formula  symmetry  case  theory  remark  result
Si(110), with one H on each top Si atom  -  etch step (*Si)(*SiH)2SiCl + HCl(g) → (*Si)(*SiH)SiCl2 + *SiH2 (HCl breaking the Si-Si chain bond), 1.25 nm² cell  r2SCAN+rVV10  -  final-state length of the newly formed Si–Cl bond 2.10 Å; final-state length of the newly formed Si–H bond 1.51 Å
dissociation of TeI4 into TeI3 and I in the gas phase  -  -  r2SCAN-D4//ωB97X-D3(BJ)  not checked against measurements  0 K bond dissociation energy 1.04 eV
gas-phase dissociation InMe2(iBu) → InMe2 + iBu  -  -  r2SCAN-D4//ωB97X-D3(BJ)  not checked against measurements  0 K bond dissociation energy 2.28 eV
a-Al2O3 (7.2 OH/nm²)  -  reaction O-H* + AlMe2(OiPr) → O-AlMe2* + iPrOH (AlMe2(OiPr) = isopropoxodimethylaluminium) at a full inhibitor layer of (dimethylamino)trimethylsilane (bound by SiMe3(NMe2) + H* → SiC3H9* + C2H7N; 2.7 per nm²), lateral cell area 1.11 nm², under 10 Pa of gas  transition-state theory on r2SCAN+rVV10  not checked against measurements; from a constrained structure, not a true saddle; one patch of a glass that a learned potential made; the slab has a lower form; the top may be a constrained point on the way into the layer; with estimated vibrations  base-10 logarithm of the per-site net rate in s⁻¹ at 150 °C, assuming no competing reactions -2.7; base-10 logarithm of the per-site net rate in s⁻¹ at 250 °C, assuming no competing reactions -3.4; base-10 logarithm of the per-site net rate in s⁻¹ at 350 °C, assuming no competing reactions -3.8
O interstitial in low-density amorphous InGaZnO4 (5.53 g/cm³)  -  site whose relaxed q = 0 state is a peroxy group, bonds in Å: first O to Ga 1.91 and Zn 2.02, second O to Zn 1.90 and In 2.20  r²SCAN  a learned potential made the glass; not checked against measurements, and a related check on crystals missed; one site in one model  E(0/2-) - E_VBM 0.38 eV
amorphous In-Zn mixed oxide with a molar In-to-Zn ratio of 1:5  -  Zn atom (with a share of the trapped electrons; neighbours O at 1.97, 1.99 and 2.00 Å; nearest metal Zn at 2.61 Å; 2.11 Å from the defect) at an O vacancy (charge 0; the missing O was bonded to 4 Zn; nearest metals Zn at 1.4 Å, Zn at 1.7 Å, Zn at 2.1 Å, Zn at 2.5 Å and Zn at 3.6 Å)  r2SCAN ΔSCF  not checked against measurements; a learned potential made the glass  ΔBE(Zn 2p) relative to the Zn mean in the defect-free film 0.25 eV
hexagonal LiIr  P-6m2  r2SCAN lattice parameters and atomic positions  r2SCAN + Boltzmann transport with a constant mean free path  this method missed its lab check; so anisotropic that a polycrystal's value can lie far from the mean; numerically unsure, as it hardly conducts in one direction  Hall carrier concentration n_H at 295 K (from the magnitude of the mean R_H) 4.73 ×10²² cm⁻³
aqueous cleavage of the Si-N bond of Si(SiH3)(NH2)2-NHSiH3 (a cluster model of silicon-rich nitride) by HF  -  3 additional explicit water molecules, 1 M etchant, associative mechanism  r2SCAN-D4/SMD//B3LYP-D4  this method missed its lab check; probably overstates the barrier, as another protonated group would leave first; ωB97M-V's Si-N barriers are far below those from measured etch rates  effective activation Gibbs energy at 25 °C (maximum rise above the lowest preceding minimum, reactants included) 65.2 kJ mol⁻¹; log₁₀(k_TST/s⁻¹) per bond (25 °C, [etchant] = 1 M) 1.4